Calculated properties

Boltzmann equation in r²SCAN+rVV10 gives orthorhombic Zn₂AuInSn₂Te₈ (space group P222, No. 16) a r2SCAN BTE coherent share of κ_lat at 300 K of 7.71 %, a r2SCAN Boltzmann-transport lattice thermal conductivity anisotropy (highest/lowest direction) at 300 K of 1.22, a lowest directional κ_L at 300 K (r2SCAN, phonon BTE) of 0.97 W/m-K, an average relative linewidth ⟨Γ/ω⟩ at 300 K from the r2SCAN phonon Boltzmann equation of 2.01 % and a Tr(κ_L)/3 at 300 K from DFT (r2SCAN) and the Boltzmann transport equation of 1.07 W/m-K.
Boltzmann equation in r²SCAN+rVV10 gives tetragonal CdGa₂SnP₄ (space group I4̄2m, No. 121) a r2SCAN BTE coherent share of κ_lat at 300 K of 0.24 %, a r2SCAN Boltzmann-transport lattice thermal conductivity anisotropy (highest/lowest direction) at 300 K of 1.15, a lowest directional κ_L at 300 K (r2SCAN, phonon BTE) of 23.84 W/m-K, an average relative linewidth ⟨Γ/ω⟩ at 300 K from the r2SCAN phonon Boltzmann equation of 0.32 % and a direction-averaged lattice thermal conductivity κ_L at 300 K from dispersion-corrected r2SCAN of 26.2 W/m-K.
Boltzmann equation in r²SCAN predicts that TlCuHfS3 (space group Pnma) has a r2SCAN BTE coherent share of κ_lat at 300 K of 18.00 %, an average relative linewidth ⟨Γ/ω⟩ at 300 K from the r2SCAN phonon Boltzmann equation of 5.40 % and a Tr(κ_L)/3 at 300 K from DFT (r2SCAN) and the Boltzmann transport equation of 0.93 W/m-K.
Boltzmann equation in r²SCAN+rVV10 gives trigonal InSiSe₃ (space group P3̄1m, No. 162) a r2SCAN BTE coherent share of κ_lat at 300 K of 3.58 %, a r2SCAN Boltzmann-transport lattice thermal conductivity anisotropy (highest/lowest direction) at 300 K of 2.76, a lowest directional κ_L at 300 K (r2SCAN, phonon BTE) of 1.54 W/m-K, an average relative linewidth ⟨Γ/ω⟩ at 300 K from the r2SCAN phonon Boltzmann equation of 1.78 % and a direction-averaged lattice thermal conductivity κ_L at 300 K from dispersion-corrected r2SCAN of 3.4 W/m-K.
Boltzmann equation in r²SCAN+rVV10 predicts that triclinic Pb₄AsP₃ (space group P1̄, No. 2) has a r2SCAN BTE coherent share of κ_lat at 300 K of 4.66 %, a r2SCAN Boltzmann-transport lattice thermal conductivity anisotropy (highest/lowest direction) at 300 K of 2.09, a lowest directional κ_L at 300 K (r2SCAN, phonon BTE) of 0.79 W/m-K, an average relative linewidth ⟨Γ/ω⟩ at 300 K from the r2SCAN phonon Boltzmann equation of 1.73 % and a Tr(κ_L)/3 at 300 K from DFT (r2SCAN) and the Boltzmann transport equation of 1.30 W/m-K.
Boltzmann equation in r²SCAN predicts that monoclinic Zn₂Si₂As₃P (space group C2, No. 5) has a r2SCAN BTE coherent share of κ_lat at 300 K of 0.28 %, a r2SCAN Boltzmann-transport lattice thermal conductivity anisotropy (highest/lowest direction) at 300 K of 1.11, a lowest directional κ_L at 300 K (r2SCAN, phonon BTE) of 19.83 W/m-K, an average relative linewidth ⟨Γ/ω⟩ at 300 K from the r2SCAN phonon Boltzmann equation of 0.65 % and a lattice thermal conductivity (κ_xx + κ_yy + κ_zz)/3 at 300 K in r2SCAN of 20.8 W/m-K.
Boltzmann equation in r²SCAN gives trigonal Ti₂SnO₆ (space group P3̄1m, No. 162) a r2SCAN BTE coherent share of κ_lat at 300 K of 7.66 %, a r2SCAN Boltzmann-transport lattice thermal conductivity anisotropy (highest/lowest direction) at 300 K of 1.04, a κ_lat along the lowest-conductivity axis (T = 300 K, r²SCAN) of 7.90 W/m-K, an average relative linewidth ⟨Γ/ω⟩ at 300 K from the r2SCAN phonon Boltzmann equation of 5.51 % and a Tr(κ_L)/3 at 300 K from DFT (r2SCAN) and the Boltzmann transport equation of 8.17 W/m-K.
Boltzmann equation in r²SCAN+rVV10 gives trigonal Ge₃TeSe₂ (space group P3m1, No. 156) a r2SCAN BTE coherent share of κ_lat at 300 K of 10.14 %, a κ_lat anisotropy (most conductive over least conductive direction) at T = 300 K in r2SCAN with a dispersion correction of 2.1, a vdW-corrected r2SCAN phonon thermal conductivity κ_ph in the direction of poorest heat conduction at 300 K of 1.23 W/m-K, a mean phonon Γ/ω (r2SCAN+vdW, 300 K) of 3.0 % and a Tr(κ_L)/3 at 300 K from DFT (r2SCAN) and the Boltzmann transport equation of 2.11 W/m-K.